According to r2SCAN meta-GGA, orthorhombic ZnRhLu (Pnma) has a formation energy of -0.8 eV/atom.
According to DFT (PBE), tetragonal FeCuLiF6 (P4_2nm) has a formation energy of -2.1 eV/atom.